Calculated properties

Li2PdAl (F-43m) | DFT (PBEsol) | G_VRH 33.66 GPa | Young's modulus (Voigt–Reuss–Hill average) 87.81 GPa | C11 96.73 GPa | C12 63.84 GPa | C44 54.16 GPa | νH 0.304